| crystal | symmetry | functional | result |
|---|---|---|---|
| Y₂InThN₂ | P6₃/mmc, No. 194 | DFT (PBEsol) | cell volume per atom 19 Å^3/atom |
| ordered SnSe₀.₅S₀.₅(001) surface | Pmc2₁, No. 26 | r2SCAN meta-GGA | γ_surf 0.1 J/m2 |
| In₂Te | P4/nmm, No. 129 | r2SCAN+rVV10 | cell volume per atom 29 Å^3/atom |
| Nb₂Ru₄CdSn | I4₁/amd, No. 141 | r2SCAN+rVV10 | cell volume per atom 16 Å^3/atom |